Compound  Symmetry  System  Theory  Remark  Result  experimental value
WSSe  No. 164  ultrathin sheet, 4 monolayers  LDA  -  cleavage energy E_cl 0.21 J/m2  -
Ga2AlSb3  P3m1  (11-20) surface, 6.5 Å film  PBEsol+D3(BJ)  doubtful: it includes the strain energy of another functional's geometry  surface energy γ 0.87 J/m2  -
phenacite-type germanium(IV) nitride  -  (0001) face, film 4.6 angstroms in thickness  PBEsol  -  E_vac − E_VBM 6.14 eV  -
pseudobrookite-type trititanium pentoxide  -  -  MACE-MPA-0 (machine-learned potential)  -  E_f -3.11 eV per atom  Ti3O5 (C2/m): formation enthalpy -2461 kJ/mol
AuTl2  I4/mcm  Pb substituting for Tl, 6.25% Pb  PBE  -  unit-cell edge length a 7.490 Å; unit-cell parameter c 5.710 Å; average nearest-neighbor distance at the 15-coordinate dopant site 3.575 Å; change in average atomic volume -0.113 %  -
WTiRu₂O₈  No. 35  F_O (site 1 of 4), doped with 12.5% fluorine  r²SCAN  doubtful: the average over energy may be far from the value at the Fermi level itself, and can even change the other way  DOS near E_F (about ±0.4 eV) 0.294 states/eV per atom  -
Al₄C₂Si  -  film with its surfaces parallel to the (11-20) planes, film thickness ~7 Å, plane indexed on the ordered lattice, Sn replacing the outermost Si atoms  PBEsol  doubtful: the gap is so narrow that the bands may be crossed or inverted  calculated band gap 0.06 eV  -
alpha-germanium monoselenide  No. 62  ultrathin sheet, 4 monolayers  rev-vdW-DF2  doubtful  cleavage energy E_cl 0.45 J/m2  -
MnFePtCo  P4mm  -  PBEsol  -  DOS near E_F (about ±0.2 eV) 0.840 states/eV per atom; spin polarization near the Fermi level -34.30 %; maximum local spin moment 3.269 μ_B  -
ScAlN₂  No. 123  (1 1 0) face, film 8.6 angstroms in thickness  r²SCAN  -  calculated minimum direct energy gap 1.818 eV  -
calcium fluoride  No. 26  (0 1 0) face, film 12.5 angstroms in thickness  PBEsol  -  E_vac − E_CBM 1.93 eV  -
MgHgSe₂  No. 156  -  GLLB-SC  -  calculated minimum direct energy gap 1.107 eV  -
TiRuO₄  No. 109  -  PBE  -  DOS near E_F (about ±0.4 eV) 0.465 states/eV per atom  -
BiSbSe₃  No. 160  ultrathin sheet, 1L  PBE+D3(BJ)  -  calculated band gap 0.71 eV  -
YSc₄AlN₆  No. 12  -  PBE  -  ΔH_mix relative to YSc₅N₆ (C2/m) and YAl₅N₆ (C2/m) 57.24 meV/atom  -
MgCd₄Se₅  No. 8  V_Se⁰ (site 3 of 5), supercell of 30 atoms  HSE06@PBE  -  calculated max. energy gap near E_F 1.672 eV; calculated occupied-unoccupied gap 1.672 eV  -
SnGe₃  No. 156  -  PET-OMAD-S (machine-learned potential)  -  volume 25.7 Å³ per atom  -
Fe₂GaN  No. 4  -  PBEsol  -  unit-cell edge length a 4.361 Å; cell length b 4.653 Å; unit-cell parameter c 4.389 Å; calculated density 7.818 g/cm^3; nearest-neighbor distance averaged over all atoms 1.942 Å; β (conventional cell) 111.2 degrees  -
GaAl₅P₆  No. 21  V_P⁰ (next to 3 Al and 1 Ga), 24 atoms per supercell, pure elements as reference  PBE  -  formation energy 3.88 eV  -
NbMoSe₂Te₂  No. 187  In_Mo, 1-in-4 replacement  rev-vdW-DF2  -  unit-cell edge length a 3.497 Å; unit-cell parameter c 13.67 Å; average nearest-neighbor distance at the 6-coordinate dopant site 2.940 Å; change in average atomic volume 3.145 %  -
SnSi₂GeO₈  No. 47  -  rigid-ion Morse (force field)  -  arithmetic mean of the Voigt and Reuss shear moduli 126.0 GPa; polycrystalline Young's modulus (Hill) 327.7 GPa; highest Gamma-point phonon wavenumber of the calculated cell 1007 1/cm  -
Pb3Ge2Si  P3m1  -  PW91  -  volume 33.3 Å³ per atom  -
Pb2SSe  P4/nmm  (100) surface, 6.4 Å film  r²SCAN  -  nearest-neighbor distance averaged over all atoms 2.699 Å; geometric slab thickness excluding atomic radii 4.229 Å; min. internuclear distance 2.507 Å  -
Co  Fm-3m  (111) surface, 12.0 Å film  PBEsol  -  DOS near E_F (about ±0.2 eV) 0.941 states/eV per atom; spin polarization near the Fermi level -67.61 %; maximum local spin moment 1.690 μ_B  -
FeB-type TiSi  Pnma  Bi substituting for Si, 1 in 16  PBE  -  DOS near E_F (about ±0.4 eV) 0.455 states/eV per atom  -
TiAlGa₂O₆  No. 146  -  PBEsol  -  calculated band gap 0.00 eV  -
Pt₄Te₇S  No. 143  Br_Te (site 2 of 3), 1-in-21 replacement  rVV10  -  substitution energy E_sub 0.30 eV  -
Cd₂Bi₂O₄BrCl  No. 6  -  PBE+D3  doubtful  hole eff. mass (directional harmonic avg.) 1.496 m0  -
BaO2  Immm  neutral Ba vacancy, under -1.6% of biaxial strain in the (100) plane, 24-atom cell  PBEsol  -  average nearest-neighbor outward relaxation at the defect site 0.174 Å; largest host-atom relaxation distance 0.333 Å  -
silicon dioxide  No. 141  (1 0 0) face, film 7.0 angstroms in thickness  PBE  doubtful: it includes the strain energy of another functional's geometry  surface energy γ 1.04 J/m2  SiO2 (phase not stated): mean surface energy 0.307 J/m² (silica)
MgHg₄S₅  No. 160  -  PET-OMAD-S (machine-learned potential)  -  min. optical phonon freq. at Γ (imag. as negative) 18.34 1/cm  -
Hf₃Zr₄Sn  No. 25  Hf_Zr⁰ (next to 5 Hf, 1 Sn and 6 Zr), supercell of 32 atoms  PBE  -  average nearest-neighbor outward relaxation at the defect site -0.011 Å; largest host-atom relaxation distance 0.022 Å  -